Calculated properties

InAg8Au2 in No. 12, (100) facet, film thickness 14.2 Å
functional: DFT-PBEsol
work function: 4.67 eV

AgBS2 in No. 122
functional: DFT-HSE06
computed band gap: 3.04 eV

LaOs2B2 in Fddd
functional: DFT-HSE06
density of states within about 0.4 eV of the Fermi level: 0.312 states/eV per atom

tantalum disulphide in No. 166, oxygen dopant on a sulfur site (OS), dopant: O, 12.5%
functional: optB88-vdW
density of states within about 0.4 eV of the Fermi level: 0.478 states/eV per atom

GaAu5Sc6 in No. 65, (010) facet, film thickness 21.4 Å
functional: HISS
work function: 3.86 eV

MoV8 in No. 139
functional: HISS
density of states within about 0.2 eV of the Fermi level: 1.079 states/eV per atom

CdPb2SeTe2 in No. 44, (010) facet, film thickness 6.2 Å
functional: DFT-HSE06
computed smallest direct gap: 1.185 eV

SrPt2O6 in P-31m, neutral Pt interstitial, 27-atom cell
functional: DFT-PBEsol
density of states within about 0.4 eV of the Fermi level: 0.452 states/eV per atom

In2Rh3Mg in No. 164
functional: BLYP
density of states within about 0.4 eV of the Fermi level: 0.294 states/eV per atom

Ga5Cu2Ba in No. 71, (010) facet, film thickness 10.6 Å
functional: DFT-PBEsol
surface energy: 1.01 J/m²

TaScMg2O6 in No. 146, titanium dopant on a scandium site (TiSc), site fraction 1/4
functional: DFT-r2SCAN
remark: doubtful
substitution energy: 2.10 eV

Co2IrNi3W2 in No. 6
functional: DFT-r2SCAN
shear modulus (Hill average): 118.8 GPa
Young's modulus (Hill average): 314.4 GPa
highest zone-centre vibration of the computed cell: 281.2 cm⁻¹
Poisson's ratio (Hill average): 0.323
longitudinal speed of sound in a polycrystal: 5.561 km/s
transverse speed of sound in a polycrystal: 2.841 km/s